DFT results

HSE06 gives RaCeN2 (P63/mmc) a theoretical smallest direct gap of 1.62 eV, a theoretical Eg^SOC of 1.52 eV and a theoretical smallest direct gap including spin–orbit coupling (SOC) of 1.52 eV.
r2SCAN with spin–orbit coupling gives CsNaSrCl4 (P21/m, No. 11) a r2SCAN-calculated gap including spin-orbit effects of 5.51 eV.